We ran r2SCAN+rVV10 on an Ta(110) substrate with a pseudomorphic Cu coating and found that its lower principal misfit strain (positive if stretched) (against its own fcc (111)) is 6.8 %, its higher principal misfit strain (positive if stretched) (against its own fcc (111)) is 30.8 % and its biaxial misfit strain (positive if stretched) (against bcc (110) at the same volume per atom) is 16.6 %.
We ran r2SCAN+rVV10 on an Au(111) substrate with a pseudomorphic V coating and found that its lower principal misfit strain (positive if stretched) (against its own bcc (110)) is -2.5 %, its higher principal misfit strain (positive if stretched) (against its own bcc (110)) is 19.4 % and its biaxial misfit strain (positive if stretched) (against fcc (111) at the same volume per atom) is 9.4 %.